DFT results

The reaction O-H* + acetone → O-(acetone·H)* on a-HfO2 with a surface OH coverage of 6.7 per nm² (A = 1.19 nm² per cell) was studied in optB88-vdW//r2SCAN+rVV10 (remark: not checked against measurements; includes a surface proton's move; one patch of a glass that a learned potential made), where its ΔE_rxn (separated reactants → adsorbed products) equals -0.47 eV.